crystal & system & theory & remark & ⁷⁵As isotropic hfcc [MHz] & ⁷⁵As anisotropic hyperfine constant b (A∥ = a + 2b) [MHz] \\
\hline
zincblende gallium(III) arsenide & vacancy–silicon complex (V_Ga–Si_Ga), charge 0, spin 1, about C1 symmetry, nucleus: As with 3 Ga at 2.44 to 2.46 Å, 3.91 Å from the atom with the most spin & PBEsol on HSE06 geometries & the ground state is unsure; the isotropic part lacks core polarization; in a test radical the isotropic part was over 25% off the all-electron value & 125 & 50.1 \\